First-principles data

DFT (r2SCAN) run on trigonal C4Nb2SiTi (space group P3m1), sheared by +3% between the [1-100] and [0001] axes (remark: without LO-TO splitting) finished: maximum zone-center phonon frequency (no LO-TO splitting) = 734 1/cm
DFT (r2SCAN) run on rhombohedral Ga2Se6Zn3 (space group R3), -1% uniaxial strain parallel to [0001] finished: elastic strain energy = 0.748 meV atom⁻¹, uniaxial stress (+ tensile, − compressive) = -1.004 GPa